DFT results

Compound & Space group & Method & Volume [Å³ per atom] \\
\hline
Ta5Pt & C2/m & MS-PBEl & 17.2 \\